First-principles data

Formula & System & Functional & Remark & Result \\
\hline
the reaction SiHBr3* → SiBr3* + H* on Si-terminated Mo3Si(110) & - & RPBE//rev-vdW-DF2 & not checked against measurements & Δ$_{r}$E for separately adsorbed species -0.93 eV \\
initially clean Al(110) after adsorption of 8.9 I atoms per nm² & removal of one surface atom as AlI3(g), 0.90 nm² cell & rev-vdW-DF2//r²SCAN+rVV10 & not checked against measurements; a rebuilt layer, which a real surface needn't reach; an upper bound & lowest-energy removal cost among the sites examined, any ligands taken off the surface 1.14 eV \\